DFT results

MACE-MPA-0 (machine-learned potential) predicts that RuPd3Ge2Si2 (Pm, no. 6) has a GH of 58.08 GPa and a modulus of elasticity (Hill average) of 152.7 GPa. PBEsol predicts that Bi2Mg2Ca (P-3m1, no. 164) (uniaxially strained by +1% along [1-100]) has an avg. transverse strain εT of -0.264 %.